Simulation summary

crystal & symmetry & theory & result \\
\hline
orthorhombic Sr$_{2}$AgCd & Amm2 & TPSS & density of states N(E) averaged over approximately E$_{F}$ ± 0.2 eV 0.701 states/eV per atom; avg. Fermi velocity v$_{F}$ 4.398 10⁵ m/s \\
orthorhombic Ta$_{7}$W & Cmmm & DFT (LDA) & density of states N(E) averaged over approximately E$_{F}$ ± 0.2 eV 1.125 states/eV per atom \\